Calculated properties

CH<sub>3</sub>C(C)CHC(CH<sub>3</sub>)CH<sub>2</sub>O* on Ru(10-11) was studied in r²SCAN+rVV10//rev-vdW-DF2 (remark: the same calculation in rev-vdW-DF2 missed its lab check), where its formation energy referenced to gas-phase CH<sub>4</sub>, H<sub>2</sub>O and H<sub>2</sub> equals 4.98 eV.